DFT (r2SCAN) run on Tl2Sc3Ta8C4S14 (space group P-3) finished: shear modulus = 18 GPa, Young's modulus = 45 GPa
DFT (r2SCAN) run on Ni2Ga2Ge (space group P6_3/mmc), (20-25) surface, NSP calculation finished: surface energy = 1.12 J/m2
r2SCAN+D4 run on Sc2TaS6 (space group C2/m) finished: formation energy = -1.47 eV/atom
r2SCAN+rVV10 run on cubic BaCl2 finished: magnetic moment = 0.00 μB/atom